Calculated properties

With G0W0@ωB97X-D3(BJ)//ωB97X-D3(BJ), we obtain for gaseous LaH(tBu)2 (name: bis(tert-butyl)hydridolanthanum) (remark: not checked against measurements) a binding energy of occupied level 13 (counted from the highest, with levels of like energy grouped) of 25.0 eV and a binding energy of occupied level 14 (counted from the highest, with levels of like energy grouped) of 25.5 eV. With G0W0@ωB97X-D3(BJ)//ωB97X-D3(BJ), we obtain for gaseous CoCl(CO)3 (name: tricarbonylchlorocobalt) (remark: not checked against measurements; a ground state's spin is unsure) a binding energy of occupied level 13 (counted from the highest, with levels of like energy grouped) of 20.0 eV, a binding energy of occupied level 14 (counted from the highest, with levels of like energy grouped) of 20.3 eV, a binding energy of occupied level 15 (counted from the highest, with levels of like energy grouped) of 23.2 eV and a binding energy of occupied level 16 (counted from the highest, with levels of like energy grouped) of 36.2 eV. Calculations on gaseous Ti(iPr)Cl3 (name: trichloro(isopropyl)titanium) with G0W0@ωB97X-D3(BJ)//ωB97X-D3(BJ) (remark: not checked against measurements) yield a binding energy of occupied level 13 (counted from the highest, with levels of like energy grouped) of 19.6 eV, a binding energy of occupied level 14 (counted from the highest, with levels of like energy grouped) of 22.9 eV, a binding energy of occupied level 15 (counted from the highest, with levels of like energy grouped) of 24.5 eV and a binding energy of occupied level 16 (counted from the highest, with levels of like energy grouped) of 25.1 eV. With G0W0@ωB97X-D3(BJ)//ωB97X-D3(BJ), we obtain for gaseous Rh(hfac)(CO)2 (name: dicarbonyl(hexafluoroacetylacetonato)rhodium) (remark: not checked against measurements) a binding energy of occupied level 13 (counted from the highest, with levels of like energy grouped) of 16.1 eV, a binding energy of occupied level 14 (counted from the highest, with levels of like energy grouped) of 16.1 eV, a binding energy of occupied level 15 (counted from the highest, with levels of like energy grouped) of 16.2 eV, a binding energy of occupied level 16 (counted from the highest, with levels of like energy grouped) of 16.8 eV, a binding energy of occupied level 17 (counted from the highest, with levels of like energy grouped) of 17.0 eV and a binding energy of occupied level 18 (counted from the highest, with levels of like energy grouped) of 17.0 eV. Calculations on gaseous MoH2Cl3 (name: trichlorodihydridomolybdenum) with G0W0@ωB97X-D3(BJ)//ωB97X-D3(BJ) (remark: not checked against measurements) yield a binding energy of occupied level 13 (counted from the highest, with levels of like energy grouped) of 25.4 eV. With G0W0@ωB97X-D3(BJ)//ωB97X-D3(BJ), we obtain for gaseous YCl2(OEt) (name: dichloro(ethoxo)yttrium) (remark: not checked against measurements) a binding energy of occupied level 13 (counted from the highest, with levels of like energy grouped) of 29.8 eV, a binding energy of occupied level 14 (counted from the highest, with levels of like energy grouped) of 33.5 eV and a binding energy of occupied level 15 (counted from the highest, with levels of like energy grouped) of 33.9 eV. Calculations on gaseous AlMeEt (name: ethyl(methyl)aluminium) with G0W0@ωB97X-D3(BJ)//ωB97X-D3(BJ) (remark: not checked against measurements) yield a binding energy of occupied level 13 (counted from the highest, with levels of like energy grouped) of 23.8 eV. With G0W0@ωB97X-D3(BJ)//ωB97X-D3(BJ), we obtain for gaseous Mo(CO)2(CNMe) (name: dicarbonyl(methyl isocyanide)molybdenum) (remark: not checked against measurements) a binding energy of occupied level 13 (counted from the highest, with levels of like energy grouped) of 29.1 eV and a binding energy of occupied level 14 (counted from the highest, with levels of like energy grouped) of 32.5 eV. Calculations on gaseous HfPhCl3 (name: trichloro(phenyl)hafnium) with G0W0@ωB97X-D3(BJ)//ωB97X-D3(BJ) (remark: not checked against measurements) yield a binding energy of occupied level 13 (counted from the highest, with levels of like energy grouped) of 15.7 eV, a binding energy of occupied level 14 (counted from the highest, with levels of like energy grouped) of 17.4 eV, a binding energy of occupied level 15 (counted from the highest, with levels of like energy grouped) of 19.7 eV, a binding energy of occupied level 16 (counted from the highest, with levels of like energy grouped) of 23.7 eV, a binding energy of occupied level 17 (counted from the highest, with levels of like energy grouped) of 24.7 eV and a binding energy of occupied level 18 (counted from the highest, with levels of like energy grouped) of 26.5 eV. With G0W0@ωB97X-D3(BJ)//ωB97X-D3(BJ), we obtain for gaseous Sn(hmds) (name: (bis(trimethylsilyl)amido)tin) (remark: not checked against measurements) a binding energy of occupied level 13 (counted from the highest, with levels of like energy grouped) of 14.8 eV, a binding energy of occupied level 14 (counted from the highest, with levels of like energy grouped) of 15.4 eV, a binding energy of occupied level 15 (counted from the highest, with levels of like energy grouped) of 16.2 eV, a binding energy of occupied level 16 (counted from the highest, with levels of like energy grouped) of 21.9 eV, a binding energy of occupied level 17 (counted from the highest, with levels of like energy grouped) of 22.5 eV and a binding energy of occupied level 18 (counted from the highest, with levels of like energy grouped) of 22.8 eV. With G0W0@ωB97X-D3(BJ)//ωB97X-D3(BJ), we obtain for gaseous GaClI (name: chloroiodogallium) (remark: not checked against measurements) a binding energy of occupied level 13 (counted from the highest, with levels of like energy grouped) of 27.6 eV.